We ran PBE on the In_Ge defect in ordered Sn0.5Ge0.5O2 [I41/a] (25% In) (remark: doubtful) and found that its M_tot per cell is 1 μB.

We ran PBE+D3(BJ) on the Bi_Se defect in Mo2W2S7Se [P3m1] (1 in 4) (remark: doubtful: the moment doesn't fit the electron count, so bands are partly filled on this k-mesh) and found that its M_tot per cell is 0.622 μB and its maximum local spin moment is 0.085 μB.

When the neutral V_Na defect in MnNa6Cl8 [Fm-3m] (30-atom cell) is calculated with PBE, the M_tot per cell is 9 μB and the maximum local spin moment is 4.186 μB.

We ran PBE+rVV10L on a neutral C vacancy (next to 3 Ga and 1 V) in GaVC2 [R3m] (28-atom cell) (remark: doubtful: the moment doesn't fit the electron count, so bands are partly filled on this k-mesh) and found that its M_tot per cell is 1.556 μB and its maximum local spin moment is 0.979 μB.

We ran vdW-DF on the As_Ge defect in Pt2Ti2GeSi [P-4m2] (1 in 4) (remark: doubtful: the moment doesn't fit the electron count, so bands are partly filled on this k-mesh) and found that its M_tot per cell is 0.689 μB and its maximum local spin moment is 0.110 μB.

When the neutral V_In defect in spinel In2ZnO4 [Fd-3m] (28-atom cell) is calculated with PBE+D3, the M_tot per cell is 3 μB and the maximum local spin moment is 0.267 μB.

When the neutral W_S defect in a sheet of WSSe (36-atom cell) is calculated with PBEsol, the M_tot per cell is 2 μB and the maximum local spin moment is 1.157 μB.

We ran PBEsol on the Cu_Mg defect (site 1 of 2) in SnMg2SiN4 [I-4] (1 in 8) (remark: doubtful: the moment doesn't fit the electron count, so bands are partly filled on this k-mesh) and found that its M_tot per cell is 0.777 μB and its maximum local spin moment is 0.345 μB.

We ran r2SCAN on the neutral V_Al defect (site 3 of 3) in ordered Al1.5Ga0.5O3 [R3] (40-atom cell) and found that its M_tot per cell is 3 μB and its maximum local spin moment is 0.406 μB.

When the Cu_Mg defect (site 1 of 2) in ordered Mg0.5Zn0.5O [Pmmm] (1 in 12) is calculated with PBEsol, the M_tot per cell is 0.999 μB and the maximum local spin moment is 0.552 μB.

We ran LDA on the neutral V_K defect in buetschliite (CaK2C2O6) (33-atom cell) (remark: doubtful: the moment doesn't fit the electron count, so bands are partly filled on this k-mesh) and found that its M_tot per cell is 0.778 μB and its maximum local spin moment is 0.075 μB.

We ran RPBE on the neutral V_Ta defect in TaScO4 [Pc] (24-atom cell) and found that its M_tot per cell is 1 μB and its maximum local spin moment is 0.582 μB.

We ran rev-vdW-DF2 on the P_S defect in ordered GaSe0.5S0.5 [P-6m2] (12.5% P) (remark: doubtful: the moment doesn't fit the electron count, so bands are partly filled on this k-mesh) and found that its M_tot per cell is 0.556 μB and its maximum local spin moment is 0.059 μB.

We ran PBEsol on the neutral V_Sc defect (site 2 of 2) in AlGaSc2O6 [R3] (40-atom cell) and found that its M_tot per cell is 3 μB and its maximum local spin moment is 0.339 μB.

When the As_O defect in Li8S3O [Pm-3m] (1 in 4) is calculated with PBE, the M_tot per cell is 0.999 μB and the maximum local spin moment is 0.294 μB.

When the neutral V_Zn defect in zinc-blende ZnO (32-atom cell) is calculated with r2SCAN+D4 (remark: doubtful: the moment doesn't fit the electron count, so bands are partly filled on this k-mesh), the M_tot per cell is 1.732 μB and the maximum local spin moment is 0.207 μB.

We ran PBEsol on the In_Pd defect in NiPd [R-3m] (6.25% In) (remark: doubtful) and found that its M_tot per cell is 14.69 μB.

When the neutral V_N defect in ordered In0.5Al0.5N [I-42d] (32-atom cell) is calculated with r2SCAN (remark: doubtful), the M_tot per cell is 0.375 μB and the maximum local spin moment is 0.023 μB.

We ran PBEsol on a neutral Cd-on-Mn antisite in CdMnSe2 [C2/m] (32-atom cell) and found that its M_tot per cell is 4.998 μB and its maximum local spin moment is 4.181 μB.

When the P_S defect (6-fold site) in FeCsS2 [Imm2] (1 in 16) is calculated with r2SCAN, the M_tot per cell is 1 μB and the maximum local spin moment is 3.271 μB.

We ran r2SCANh on the Bi_S defect (next to 3 Ti) in SnTiS4 [P-3m1] (under -1.2% of biaxial strain in the (0001) plane, 1 in 16) (remark: doubtful) and found that its M_tot per cell is 1 μB.

We ran HSE06 on the neutral V_I defect in CsCl-type CsI (32-atom cell) (remark: doubtful) and found that its M_tot per cell is 1 μB.

We ran PBEsol on Zn substituting for Ga (3-fold site) in Ga2CS [Cm] (under +3.6% of biaxial strain in the (10-10) plane (on the ordered crystal's own axes), 1 in 16) (remark: doubtful) and found that its M_tot per cell is 0.259 μB and its maximum local spin moment is 0.023 μB.

When the Sb_Mo defect in ordered Mo0.5W0.5S2 [P-6m2] (under -1% of biaxial strain in the (0001) plane, 1 in 4) is calculated with HSE06, the M_tot per cell is 1 μB and the maximum local spin moment is 0.252 μB.